DFT results

Q: What does HSEsol give for ordered CaRu₂GeAs₀.₅P₀.₅ (Amm2)?
A: The volume is 16.9 Å³/atom.

Q: What does PBEsol give for InSbO₃ (R3m) (at a pressure of 6 GPa)?
A: The static dielectric constant is 10.9.

Q: What does r²SCAN give for Sc2YAlO6 (R-3)?
A: The mean electron effective mass is 1.84 m_e.

Task: estimate the r²SCAN result for Zn₂AuCa₂ (Immm).
Answer: density 6.056 g/cm³, mean distance to the nearest neighbour 2.804 Å, lattice constant a 4.616 Å, lattice constant b 5.174 Å, lattice constant c 9.366 Å and mean distance from the Au site to its 4 nearest neighbours 2.659 Å

Q: What does SevenNet-0 (machine-learned potential) give for Pt₂CoMo (Cmcm)?
A: The transverse speed of sound in a polycrystal is 1.831 km/s and the elastic Debye temperature is 253.0 K.

Task: estimate the HSE06 result for VAlGaInAs₄ (Pm).
Answer: formation energy -0.43 eV/atom

Task: estimate the HSE06 result for Cd₂BeS₂Se (Imm2).
Answer: calculated band gap 2.26 eV

Q: What does vdW-DF-C09 give for Ni₆SiGa (P4/mmm)?
A: The calculated band gap is 0.00 eV.